| formula | system | theory | remark | result |
|---|---|---|---|---|
| Na interstitial in a-In2O3 | electron chemical potential at midgap | r2SCAN+rVV10 on r2SCAN geometries | not checked against measurements; a learned potential made the glass | most stable charge state 1 e |
| aqueous cleavage of the Si-N bond of Si(NH2)3-NHSiH3 (a cluster model of silicon nitride) by H2O2 (keeping its O-O bond) | 3 additional explicit water molecules, 1 M etchant, associative pathway, not the lowest path found | LC-ωPBE-D3(BJ)/SMD//B3LYP-D4 | this method missed its lab check; ωB97M-V's Si-N barriers are far below those from measured etch rates | Gibbs free energy barrier at 25 °C (largest rise from the reactants or any preceding minimum) 53.6 kJ/mol |